tetragonal Ta2Ni(110) deposited on orthorhombic Ge2ON2(110) was studied in r²SCAN+rVV10 with HSE06 band edges (remark: this method failed a lab check: a barrier's change between two metals on one substrate), where its electron barrier equals 1.23 eV and its hole barrier equals 3.23 eV.